{"formula": "Mn3ZnGa2", "sg": "P4/mmm", "xc": "r2SCAN meta-GGA", "Fermi-level density of states [per eV per atom]": 0.47}
{"formula": "CaY2Ni9", "sg": "R3m", "xc": "r2SCAN meta-GGA", "Bader partial charge averaged over Ca sites [e]": 1.23, "Bader partial charge averaged over Y sites [e]": 1.63, "Bader partial charge averaged over Ni sites [e]": -0.50}
{"formula": "C12H12O4", "sg": "P-1", "xc": "r2SCAN+rVV10", "formation energy per atom [eV/atom]": -0.3}
{"formula": "GaIr2MgSr2", "sg": "Ibam", "xc": "r2SCAN meta-GGA", "Sr-4d N(EF) per eV per Sr atom": 0.23, "Ir-5d N(EF) per eV per Ir atom": 0.20, "Ga-4s N(EF) per eV per Ga atom": 0.064, "Ga-4p N(EF) per eV per Ga atom": 0.12}